{"compound": "potassium hexachlorotungstate(IV) (K2WCl6)", "space_group": "Fm-3m, cubic", "system": "biaxially strained by +1% in the (001) plane", "method": "r²SCAN", "near-Fermi-level density of states (DOS, window half-width ≈ 0.2 eV) [states/eV per atom]": 1.164, "strain energy Es [meV/atom]": 0.276, "mean in-plane stress (negative in compression) [GPa]": 0.218}
{"compound": "Bi2ScS4I", "space_group": "P4/mmm, tetragonal", "method": "r²SCAN", "V/N [Å^3/atom]": 34}
{"compound": "InAu", "space_group": "P4/mmm, tetragonal", "method": "r²SCAN", "V/N [Å^3/atom]": 21}
{"compound": "ZnGa2Te4", "space_group": "Aem2", "method": "GGA-PBEsol", "remark": "doubtful: it includes the strain energy of another functional's geometry", "total-energy difference E − E(ordered I-4) [meV/atom]": 7.992}
{"compound": "GaInCu2O4", "space_group": "C2/m, monoclinic", "system": "at 7.5 GPa", "method": "AM05", "remark": "doubtful", "hole effective mass mh* harmonically averaged over directions [mₑ]": 2.605}
{"compound": "Hg2SSe", "space_group": "P3m1, trigonal", "system": "+2% uniaxial deformation along [0001], cell otherwise fixed", "method": "PBE0", "theoretical Eg [eV]": 0.5}
{"compound": "Cd5SeTe4", "space_group": "R3m, rhombohedral", "system": "biaxially strained by -3.6% in the (0001) plane", "method": "GGA-PBEsol", "remark": "doubtful: the gap is so narrow that the bands may be inverted", "average electron effective mass [mₑ]": 0.04}
{"compound": "beta-bismuth monoiodide", "method": "rVV10", "wavenumber of the lowest-lying optical phonon at the Brillouin zone centre (negative if imaginary) [cm-1]": 21.43}
{"compound": "Cu2MnLiF7", "space_group": "P-1, triclinic", "method": "PBE+U", "maximum local spin moment [Bohr magnetons]": 4.650}
{"compound": "Pb3TiZr2O9", "space_group": "Cmmm", "system": "at 12 GPa", "method": "GGA-PBEsol", "V/N [Å^3/atom]": 13}
{"compound": "B2 ruthenium monosilicide", "system": "biaxially strained by -1% in the (001) plane", "method": "r²SCAN", "remark": "doubtful: the k-mesh, or the interpolation on it, may be too coarse", "near-Fermi-level density of states (DOS, window half-width ≈ 0.2 eV) [states/eV per atom]": 0.111}
{"compound": "CdMnZnS3", "space_group": "Imm2", "system": "+1.5% biaxial strain in the (001) plane, other dimensions held", "method": "GGA-PBEsol", "mean nearest-neighbour distance [Å]": 2.388, "shortest Zn–X distance (X in the first shell) [Å]": 2.354, "longest Zn–X distance (X = first-shell neighbor) [Å]": 2.363}